At the HSE06 level, Mn<sub>Zr</sub><sup>0</sup> in CuMnZrS<sub>4</sub> (#74) (relative to the pure elements, supercell of 28 atoms) (remark: doubtful: it includes the strain energy of another functional's geometry) shows an E<sub>form</sub> of 3.48 eV.
According to r2SCAN+SOC, Mg<sub>Sr</sub><sup>0</sup> (8-fold site) in Sr<sub>4</sub>Mg<sub>3</sub>Al (#123) (relative to the pure elements, supercell of 32 atoms) (remark: doubtful: it includes the strain energy of another functional's geometry) has an E<sub>form</sub> of 0.42 eV.
According to MACE-MPA-0+D3(BJ) (machine-learned potential), Vac<sub>S</sub><sup>0</sup> (next to 2 Cd, 1 Hg and 1 Mg) in Mg<sub>2</sub>Cd<sub>3</sub>HgS<sub>6</sub> (#8) (relative to the pure elements, supercell of 36 atoms) has an E<sub>form</sub> of 2.36 eV.
At the PBEsol level, a neutral H vacancy in HInO2 (P213) (64-atom cell, from the pure elements) shows an E<sub>form</sub> of 2.76 eV.